Relaxed structures from a DFT study of N on Si's site at the Si core of the 30° Shockley partial in SiC (F-43m)

They can include metastable forms and reference structures, such as a clean host or a free molecule. Learned potentials proposed many of the starting structures, and made any amorphous part.

The defect in the dipole's cell (C288NSi287, charge +1), relaxed in r2SCAN:
576
Lattice="16.4965 -15.1155 0.7512 15.6266 15.1155 -0.6638 0 0 12.3218" pbc="T T T"
C 9.607 7.233 -0.276
Si 20.34 5.347 -0.166
C 20.323 7.223 -0.173
Si 11.401 7.862 -0.195
Si 22.095 7.852 -0.231
C 11.416 9.765 -0.179
C 16.857 2.198 -0.055
Si 13.273 2.826 -0.092
Si 18.618 2.833 -0.079
C 13.223 4.713 -0.144
C 18.574 4.714 -0.124
Si 15.003 5.339 -0.123
C 14.986 7.226 -0.134
Si 16.766 7.852 -0.129
C 16.769 9.738 -0.105
Si 13.215 10.378 -0.114
Si 18.548 10.361 -0.124
C 18.566 12.246 -0.072
Si 11.669 0.3 0.04
C 13.255 12.273 -0.047
Si 15.058 12.901 -0.024
C 9.975 -0.364 0.114
Si 9.99 -2.254 0.228
Si 20.652 -2.176 0.176
C 22.526 -5.324 0.315
C 24.335 -2.749 0.331
Si 8.255 -4.82 0.365
Si 24.319 -4.678 0.384
C 8.274 -2.999 0.359
C 6.466 -5.4 0.451
Si 4.705 -2.237 0.547
Si 26.151 -2.164 0.657
C 4.73 -0.339 0.657
Si 3.042 0.318 0.742
C 31.654 -0.318 0.833
Si 29.895 0.323 0.886
C 3.233 2.21 0.913
C 26.291 -0.283 0.978
Si 5.057 2.82 0.973
Si 26.521 2.901 1.146
C 5.097 4.714 1.057
C 26.545 4.766 1.172
Si 6.903 5.319 1.188
Si 8.707 7.873 1.238
C 7.367 -0.504 1.259
C 8.785 2.144 1.316
C 24.756 2.335 1.265
C 10.524 4.703 1.326
Si 23.004 5.362 1.277
C 22.992 7.234 1.285
Si 10.565 2.809 1.383
Si 21.274 2.846 1.405
C 15.904 4.712 1.426
C 21.241 4.723 1.362
Si 12.312 5.338 1.378
Si 17.678 5.341 1.416
C 12.301 7.232 1.36
C 17.658 7.224 1.406
Si 19.433 7.85 1.378
Si 14.09 7.856 1.402
C 14.101 9.748 1.427
C 19.43 9.729 1.398
Si 15.889 10.372 1.444
C 23.099 -0.31 1.493
Si 19.622 0.325 1.545
C 14.183 2.196 1.472
C 19.523 2.206 1.464
Si 15.953 2.827 1.473
C 15.925 12.263 1.505
Si 17.715 12.895 1.494
C 12.529 -0.325 1.618
C 17.864 -0.316 1.577
Si 9.001 0.267 1.57
Si 14.285 0.311 1.582
Si 24.731 0.524 1.617
C 14.391 -12.901 1.692
Si 16.18 -12.272 1.671
C 16.228 -10.382 1.73
Si 18.017 -9.754 1.742
Si 16.225 -4.717 1.737
C 16.182 -2.831 1.686
Si 12.613 -2.21 1.705
Si 17.952 -2.201 1.681
Si 12.692 -9.734 1.781
C 12.693 -7.857 1.797
C 18.033 -7.863 1.764
Si 14.468 -7.229 1.765
Si 19.821 -7.237 1.799
C 14.451 -5.346 1.751
C 19.815 -5.344 1.779
Si 10.89 -4.737 1.815
Si 21.601 -4.711 1.827
C 10.858 -2.855 1.779
C 21.565 -2.819 1.761
Si 7.359 -2.307 1.84
Si 23.339 -2.16 1.783
C 23.415 -7.883 1.916
Si 9.14 -7.255 1.893
C 9.127 -5.387 1.906
C 25.22 -5.326 1.961
Si 5.577 -4.769 2.007
C 5.589 -2.897 2.036
Si 27.024 -4.723 2.109
Si 5.794 0.272 2.113
C 27.064 -2.829 2.186
Si 28.88 -2.213 2.261
C 2.176 -0.325 2.273
Si 0.427 0.317 2.322
C 29.021 -0.319 2.417
Si 27.295 0.328 2.514
C 5.986 2.152 2.504
C 27.376 2.227 2.652
Si 25.664 5.388 2.733
Si 7.815 2.743 2.779
Si 23.892 2.945 2.831
C 7.812 4.664 2.764
C 23.883 4.792 2.815
Si 9.605 5.32 2.839
C 9.607 7.23 2.805
Si 22.1 7.855 2.848
C 22.168 2.222 2.944
C 13.219 4.71 2.937
Si 20.346 5.348 2.912
C 14.985 7.227 2.946
C 20.327 7.226 2.906
Si 11.402 7.856 2.889
C 11.417 9.755 2.91
Si 22.227 0.332 3.045
C 11.484 2.184 2.966
C 16.862 2.198 3.024
Si 13.266 2.821 2.99
Si 18.622 2.832 3
C 18.579 4.714 2.955
Si 15.001 5.338 2.957
Si 16.768 7.853 2.95
C 16.774 9.743 2.974
Si 13.214 10.374 2.972
Si 18.557 10.367 2.955
C 13.254 12.267 3.045
C 18.596 12.259 3.006
C 15.202 -0.319 3.126
C 20.495 -0.31 3.12
Si 11.587 0.302 3.132
Si 16.957 0.313 3.108
Si 15.053 12.898 3.063
C 17.053 -12.904 3.2
Si 18.853 -12.276 3.212
C 13.517 -2.839 3.244
C 18.86 -2.831 3.247
Si 15.278 -2.204 3.215
C 9.792 -0.345 3.215
Si 13.528 -12.262 3.255
C 13.567 -10.375 3.304
C 18.903 -10.384 3.282
Si 20.701 -9.764 3.337
Si 15.348 -9.747 3.281
C 15.356 -7.86 3.301
Si 11.806 -7.234 3.349
Si 17.138 -7.233 3.301
C 11.79 -5.358 3.34
C 17.124 -5.346 3.286
Si 13.556 -4.722 3.293
Si 18.904 -4.719 3.302
Si 9.946 -2.221 3.313
Si 20.633 -2.196 3.262
C 10.035 -7.867 3.41
C 20.721 -7.865 3.353
Si 22.516 -7.24 3.429
C 22.523 -5.329 3.395
C 24.332 -2.747 3.408
C 6.46 -5.384 3.53
Si 8.221 -4.74 3.451
Si 24.317 -4.68 3.464
C 8.181 -2.822 3.451
Si 4.765 -2.246 3.622
Si 26.177 -2.186 3.729
C 4.94 -0.352 3.714
Si 3.138 0.302 3.806
C 31.646 -0.322 3.931
Si 29.902 0.321 3.988
Si 24.773 0.527 3.974
C 3.256 2.197 3.987
Si 5.071 2.808 4.047
C 26.415 -0.316 4.059
C 5.103 4.708 4.13
Si 26.539 2.907 4.225
C 26.553 4.771 4.252
Si 6.905 5.316 4.265
Si 8.707 7.871 4.318
C 8.75 2.126 4.415
C 24.784 2.34 4.355
C 10.517 4.693 4.409
C 21.239 4.727 4.447
Si 22.997 5.384 4.375
C 12.3 7.226 4.443
C 22.988 7.248 4.376
C 14.185 2.196 4.549
C 19.519 2.204 4.548
Si 10.552 2.795 4.47
Si 21.27 2.848 4.486
C 15.905 4.712 4.505
Si 12.309 5.331 4.461
Si 17.678 5.34 4.494
C 17.658 7.223 4.486
Si 19.433 7.848 4.458
Si 14.09 7.852 4.483
C 14.103 9.744 4.509
C 19.428 9.727 4.481
Si 15.891 10.37 4.525
C 23.2 -0.274 4.611
Si 14.29 0.31 4.644
Si 19.6 0.321 4.644
Si 15.954 2.826 4.551
C 15.929 12.261 4.584
Si 17.719 12.895 4.568
C 12.538 -0.328 4.666
C 17.85 -0.317 4.671
C 14.391 -12.901 4.776
Si 16.179 -12.269 4.753
C 16.228 -10.38 4.812
Si 18.017 -9.751 4.823
C 18.033 -7.861 4.845
Si 14.469 -7.228 4.847
C 14.45 -5.345 4.835
Si 16.223 -4.718 4.819
C 10.859 -2.858 4.835
C 16.178 -2.833 4.77
C 21.576 -2.811 4.841
Si 12.614 -2.212 4.772
Si 17.945 -2.203 4.766
Si 8.929 0.26 4.822
Si 12.697 -9.731 4.861
C 12.695 -7.854 4.88
Si 19.821 -7.236 4.88
C 19.817 -5.342 4.86
Si 10.892 -4.738 4.882
Si 21.604 -4.707 4.906
Si 23.361 -2.146 4.87
C 23.415 -7.886 4.996
Si 9.139 -7.25 4.957
C 9.129 -5.386 4.954
C 25.217 -5.329 5.042
Si 5.575 -4.775 5.099
C 5.577 -2.906 5.148
Si 7.337 -2.3 5.101
Si 27.021 -4.728 5.195
C 27.056 -2.831 5.281
C 2.192 -0.324 5.323
Si 28.874 -2.21 5.351
Si 0.441 0.316 5.386
Si 5.717 0.288 5.367
C 28.995 -0.314 5.525
Si 27.251 0.346 5.605
C 5.954 2.176 5.603
C 7.338 -0.492 5.68
C 27.377 2.232 5.736
C 7.806 4.672 5.847
Si 25.661 5.39 5.811
Si 7.796 2.758 5.87
Si 23.898 2.9 5.903
C 23.889 4.766 5.899
Si 9.604 5.321 5.92
C 9.607 7.23 5.886
Si 22.095 7.854 5.934
C 11.5 2.185 6.044
C 22.167 2.227 6.025
C 13.223 4.712 6.017
C 18.574 4.714 6.036
Si 15.003 5.338 6.037
Si 20.34 5.349 5.993
C 14.986 7.225 6.027
C 20.323 7.224 5.987
Si 11.402 7.856 5.971
Si 16.767 7.851 6.031
C 11.419 9.757 5.994
Si 18.548 10.361 6.037
Si 22.269 0.352 6.115
C 16.856 2.198 6.106
Si 13.273 2.826 6.068
Si 18.617 2.832 6.08
C 16.77 9.737 6.056
Si 13.217 10.372 6.053
C 18.567 12.246 6.089
C 13.259 12.266 6.127
Si 15.061 12.898 6.144
C 15.183 -0.318 6.212
C 20.525 -0.305 6.195
Si 11.669 0.3 6.201
Si 16.943 0.313 6.194
C 17.059 -12.905 6.276
Si 13.532 -12.262 6.338
Si 18.859 -12.277 6.287
C 13.506 -2.835 6.326
C 18.864 -2.829 6.327
Si 15.27 -2.204 6.297
Si 20.637 -2.192 6.338
C 9.976 -0.364 6.275
C 13.569 -10.376 6.386
C 18.906 -10.385 6.358
Si 20.703 -9.768 6.414
Si 15.35 -9.747 6.362
C 15.358 -7.86 6.382
C 20.722 -7.869 6.433
Si 11.801 -7.23 6.43
Si 17.139 -7.233 6.382
C 11.78 -5.351 6.422
C 17.126 -5.345 6.367
Si 13.551 -4.719 6.374
Si 18.906 -4.718 6.383
Si 9.99 -2.254 6.389
C 10.026 -7.855 6.491
Si 22.515 -7.244 6.509
C 22.52 -5.333 6.476
Si 8.255 -4.818 6.527
Si 24.312 -4.687 6.545
C 8.275 -2.998 6.521
C 24.317 -2.758 6.493
C 6.466 -5.398 6.614
Si 4.705 -2.237 6.708
Si 26.14 -2.184 6.808
C 4.731 -0.34 6.819
Si 3.044 0.317 6.906
C 31.665 -0.321 7.012
C 26.275 -0.282 7.126
Si 29.912 0.32 7.064
C 3.234 2.209 7.075
Si 5.057 2.819 7.135
C 5.097 4.714 7.218
Si 26.538 2.902 7.298
C 26.546 4.763 7.329
Si 6.903 5.318 7.349
C 7.367 -0.504 7.42
C 24.766 2.315 7.448
Si 8.708 7.871 7.399
C 8.785 2.144 7.477
Si 10.565 2.809 7.544
C 10.525 4.702 7.488
C 21.236 4.73 7.526
Si 12.313 5.335 7.54
Si 22.996 5.377 7.452
C 12.303 7.229 7.524
C 22.988 7.243 7.459
Si 19.432 7.85 7.539
C 14.182 2.196 7.633
C 19.517 2.207 7.626
Si 15.952 2.827 7.633
Si 21.263 2.855 7.561
C 15.904 4.712 7.586
Si 17.677 5.341 7.576
C 17.658 7.224 7.567
Si 14.092 7.853 7.564
C 14.104 9.744 7.591
C 19.431 9.73 7.559
Si 15.891 10.369 7.607
C 17.86 -0.315 7.749
C 23.136 -0.295 7.7
Si 9.001 0.267 7.731
Si 14.283 0.31 7.743
Si 19.614 0.325 7.719
Si 24.735 0.523 7.696
C 15.929 12.26 7.67
Si 17.717 12.894 7.657
Si 16.187 -12.271 7.833
C 16.181 -2.832 7.849
Si 17.95 -2.201 7.845
C 12.528 -0.325 7.78
C 14.4 -12.903 7.856
C 16.231 -10.381 7.892
Si 18.019 -9.754 7.903
Si 12.695 -9.734 7.939
C 18.033 -7.862 7.925
Si 14.468 -7.229 7.926
C 14.45 -5.346 7.913
C 19.815 -5.343 7.94
Si 16.225 -4.717 7.899
C 10.858 -2.855 7.941
C 21.565 -2.817 7.922
Si 12.612 -2.21 7.867
C 12.693 -7.857 7.957
Si 19.821 -7.237 7.96
Si 10.89 -4.736 7.977
Si 21.6 -4.712 7.987
Si 7.359 -2.306 8.001
Si 23.341 -2.17 7.953
C 23.415 -7.884 8.078
Si 9.139 -7.252 8.058
C 9.127 -5.385 8.07
C 25.219 -5.329 8.121
Si 5.577 -4.767 8.169
C 5.59 -2.896 8.197
Si 27.019 -4.718 8.274
Si 5.795 0.272 8.275
C 27.047 -2.808 8.354
Si 28.869 -2.217 8.426
C 2.18 -0.326 8.439
Si 0.433 0.316 8.491
C 28.983 -0.321 8.593
Si 27.265 0.357 8.679
C 5.987 2.153 8.665
C 27.39 2.234 8.801
Si 7.816 2.743 8.94
C 7.813 4.665 8.926
Si 25.662 5.375 8.892
Si 23.875 2.922 8.99
C 23.886 4.769 8.983
Si 9.606 5.32 9
C 9.607 7.231 8.966
Si 11.401 7.859 9.05
Si 22.096 7.861 9.014
C 11.483 2.184 9.127
C 22.154 2.235 9.099
C 13.219 4.709 9.098
C 18.575 4.717 9.116
Si 15.002 5.337 9.119
Si 20.34 5.352 9.074
C 14.987 7.225 9.107
C 20.324 7.229 9.068
Si 16.768 7.852 9.112
C 16.776 9.741 9.136
C 11.416 9.761 9.069
Si 13.215 10.374 9.132
Si 18.558 10.366 9.117
Si 22.251 0.364 9.212
C 16.859 2.199 9.185
Si 13.266 2.82 9.151
Si 18.617 2.835 9.161
C 13.251 12.268 9.204
C 18.598 12.258 9.168
Si 15.051 12.898 9.223
C 15.199 -0.32 9.289
C 20.522 -0.301 9.289
Si 11.586 0.302 9.294
Si 16.952 0.314 9.272
C 17.055 -12.904 9.364
Si 13.541 -12.259 9.413
Si 18.855 -12.275 9.374
C 18.905 -10.382 9.444
Si 15.35 -9.746 9.442
C 17.128 -5.342 9.448
C 13.516 -2.841 9.406
C 18.869 -2.824 9.41
Si 15.277 -2.205 9.377
Si 20.644 -2.183 9.424
C 9.792 -0.345 9.376
C 13.567 -10.375 9.464
Si 20.702 -9.762 9.499
C 15.357 -7.859 9.462
C 20.723 -7.862 9.515
Si 11.803 -7.239 9.51
Si 17.14 -7.231 9.462
C 11.788 -5.362 9.502
Si 13.555 -4.724 9.454
Si 18.909 -4.713 9.464
Si 9.946 -2.221 9.474
C 10.033 -7.878 9.571
Si 22.516 -7.239 9.591
C 22.524 -5.325 9.556
Si 8.22 -4.739 9.613
Si 24.317 -4.687 9.624
C 8.181 -2.822 9.613
C 24.323 -2.762 9.557
C 6.458 -5.38 9.695
Si 4.767 -2.245 9.784
Si 26.115 -2.146 9.879
C 4.943 -0.351 9.875
Si 3.142 0.303 9.968
C 31.633 -0.32 10.091
N 24.751 0.567 10.088
C 3.258 2.198 10.149
C 26.152 -0.181 10.201
Si 29.885 0.325 10.151
Si 5.072 2.809 10.208
C 5.104 4.71 10.291
C 24.78 2.117 10.439
Si 26.531 2.849 10.371
C 26.528 4.727 10.408
Si 6.906 5.318 10.426
Si 22.995 5.376 10.533
C 22.987 7.242 10.535
Si 8.709 7.874 10.479
C 8.751 2.126 10.577
Si 10.552 2.796 10.631
Si 21.262 2.854 10.646
C 10.517 4.694 10.57
C 21.235 4.73 10.606
Si 12.309 5.332 10.621
C 12.3 7.227 10.602
C 17.657 7.223 10.648
Si 19.431 7.849 10.621
Si 14.091 7.852 10.644
C 19.428 9.727 10.643
C 23.386 -0.167 10.674
C 14.184 2.196 10.711
C 19.515 2.208 10.707
Si 15.953 2.827 10.713
C 15.904 4.712 10.667
Si 17.677 5.341 10.657
C 14.103 9.744 10.668
Si 15.891 10.37 10.685
C 15.929 12.261 10.742
Si 17.719 12.895 10.728
C 12.536 -0.328 10.827
C 17.852 -0.315 10.829
Si 14.287 0.31 10.805
Si 19.604 0.326 10.802
C 14.388 -12.898 10.938
Si 16.18 -12.267 10.916
C 16.18 -2.833 10.931
Si 12.612 -2.214 10.934
Si 17.949 -2.2 10.927
C 16.229 -10.377 10.973
Si 12.686 -9.751 11.021
Si 18.018 -9.747 10.984
C 12.686 -7.869 11.04
C 18.037 -7.854 11.006
Si 14.465 -7.235 11.008
Si 19.828 -7.226 11.041
C 14.448 -5.35 10.996
C 19.831 -5.323 11.021
Si 10.891 -4.741 11.043
Si 16.224 -4.719 10.981
C 10.858 -2.861 10.996
C 21.614 -2.759 10.999
Si 23.425 -2.1 11.024
Si 8.929 0.26 10.983
Si 9.138 -7.257 11.118
C 9.128 -5.39 11.115
Si 21.625 -4.684 11.068
C 23.417 -7.883 11.156
C 25.218 -5.324 11.201
Si 5.574 -4.773 11.261
Si 27.017 -4.706 11.344
C 5.577 -2.905 11.31
Si 7.337 -2.3 11.263
C 27.04 -2.789 11.417
Si 28.86 -2.2 11.5
C 2.191 -0.323 11.481
Si 0.439 0.317 11.542
Si 5.718 0.289 11.528
C 28.929 -0.303 11.652
C 7.339 -0.492 11.842
Si 27.16 0.366 11.772
C 5.954 2.177 11.764
C 27.363 2.239 11.902
Si 7.797 2.759 12.031
Si 23.909 2.835 12.042
C 7.807 4.673 12.007
C 23.9 4.723 12.024
Si 25.66 5.372 11.97
Si 9.604 5.323 12.081
C 11.5 2.186 12.205
C 22.163 2.228 12.176
C 20.55 -0.295 12.324
Si 22.318 0.368 12.257
C 17.058 -12.904 12.437
Si 18.858 -12.275 12.448
C 15.182 -0.319 12.371
Si 16.943 0.313 12.351
Si 13.521 -12.263 12.5
C 13.563 -10.378 12.546
C 18.906 -10.383 12.519
Si 15.346 -9.747 12.523
C 15.357 -7.86 12.543
Si 17.14 -7.231 12.542
C 17.13 -5.342 12.527
Si 13.55 -4.722 12.535
Si 18.912 -4.711 12.544
C 13.505 -2.837 12.486
C 18.875 -2.822 12.485
Si 15.27 -2.204 12.457
Si 20.704 -9.766 12.575
C 10.025 -7.868 12.648
C 20.724 -7.864 12.593
Si 11.799 -7.237 12.591
C 11.779 -5.356 12.582
Si 22.518 -7.239 12.669
